Simulation summary

Task: estimate the r2SCAN result for Ag3Zr2 (#129).
Answer: states at the Fermi level per eV per atom of its element (Zr 4d) 0.55 and states at the Fermi level per eV per atom of its element (Ag 4d) 0.024

Task: estimate the r2SCAN result for Mg4Pd15Te (P4/mmm).
Answer: states at the Fermi level per eV per atom of its element (Pd 4d) 0.88, states at the Fermi level per eV per atom of its element (Te 5s) 0.021 and states at the Fermi level per eV per atom of its element (Te 5p) 0.63

Q: What does r2SCAN give for AlPd2Pr (#62)?
A: The states at the Fermi level per eV per atom of its element (Pr 5d) is 0.62, the states at the Fermi level per eV per atom of its element (Pd 4d) is 0.16 and the states at the Fermi level per eV per atom of its element (Al 3p) is 0.62.

Task: estimate the r2SCAN result for In2PdLa (#63).
Answer: states at the Fermi level per eV per atom of its element (La 5d) 1.27, states at the Fermi level per eV per atom of its element (La 4f) 0.081, states at the Fermi level per eV per atom of its element (Pd 4d) 0.17, states at the Fermi level per eV per atom of its element (In 5s) 0.081 and states at the Fermi level per eV per atom of its element (In 5p) 0.60

Q: What does r²SCAN+U give for MoO2F (#8)?
A: The states at the Fermi level per eV per atom of its element (Mo 4d) is 0.32, the states at the Fermi level per eV per atom of its element (O 2p) is 0.074 and the states at the Fermi level per eV per atom of its element (F 2p) is 0.011.

Q: What does r2SCAN give for Hf5Sc3P8 (#166)?
A: The states at the Fermi level per eV per atom of its element (Sc 3d) is 0.42, the states at the Fermi level per eV per atom of its element (Hf 5d) is 0.63 and the states at the Fermi level per eV per atom of its element (P 3p) is 0.11.

Q: What does r2SCAN give for CuScP2 (#129)?
A: The states at the Fermi level per eV per atom of its element (Sc 3d) is 0.18, the states at the Fermi level per eV per atom of its element (Cu 3d) is 0.089 and the states at the Fermi level per eV per atom of its element (P 3p) is 0.21.

Task: estimate the r2SCAN result for Ti3TaC2 (R-3m).
Answer: states at the Fermi level per eV per atom of its element (Ti 3d) 1.05, states at the Fermi level per eV per atom of its element (Ta 5d) 0.67 and states at the Fermi level per eV per atom of its element (C 2p) 0.083

Q: What does r2SCAN give for RhMnTiHf (#99)?
A: The states at the Fermi level per eV per atom of its element (Hf 5d) is 0.14, the states at the Fermi level per eV per atom of its element (Ti 3d) is 0.17, the states at the Fermi level per eV per atom of its element (Mn 3d) is 0.12 and the states at the Fermi level per eV per atom of its element (Rh 4d) is 0.19.

Q: What does r2SCAN give for GaAuMg (#62)?
A: The states at the Fermi level per eV per atom of its element (Au 5d) is 0.076, the states at the Fermi level per eV per atom of its element (Ga 4s) is 0.060 and the states at the Fermi level per eV per atom of its element (Ga 4p) is 0.48.

Q: What does r2SCAN give for SnPd6Nb (#123)?
A: The states at the Fermi level per eV per atom of its element (Nb 4d) is 1.40, the states at the Fermi level per eV per atom of its element (Pd 4d) is 0.27, the states at the Fermi level per eV per atom of its element (Sn 5s) is 0.019 and the states at the Fermi level per eV per atom of its element (Sn 5p) is 0.76.

Task: estimate the r2SCAN result for Zn5Pd2Ba5 (#12).
Answer: states at the Fermi level per eV per atom of its element (Ba 5d) 0.97, states at the Fermi level per eV per atom of its element (Pd 4d) 0.13 and states at the Fermi level per eV per atom of its element (Zn 3d) 0.005

Q: What does r2SCAN give for Ti3BTe (#11)?
A: The states at the Fermi level per eV per atom of its element (Ti 3d) is 0.95, the states at the Fermi level per eV per atom of its element (B 2p) is 0.088, the states at the Fermi level per eV per atom of its element (Te 5s) is 0.013 and the states at the Fermi level per eV per atom of its element (Te 5p) is 0.061.

Q: What does r2SCAN give for TaRh2Pt6 (P42/mnm)?
A: The states at the Fermi level per eV per atom of its element (Ta 5d) is 0.19, the states at the Fermi level per eV per atom of its element (Rh 4d) is 1.37 and the states at the Fermi level per eV per atom of its element (Pt 5d) is 0.83.

Q: What does r2SCAN give for PdYSi2 (#62)?
A: The states at the Fermi level per eV per atom of its element (Y 4d) is 0.45, the states at the Fermi level per eV per atom of its element (Pd 4d) is 0.20 and the states at the Fermi level per eV per atom of its element (Si 3p) is 0.22.

Task: estimate the r2SCAN result for SnGa4Ag5 (#12).
Answer: states at the Fermi level per eV per atom of its element (Ag 4d) 0.055, states at the Fermi level per eV per atom of its element (Ga 4s) 0.10, states at the Fermi level per eV per atom of its element (Ga 4p) 0.38, states at the Fermi level per eV per atom of its element (Sn 5s) 0.086 and states at the Fermi level per eV per atom of its element (Sn 5p) 0.29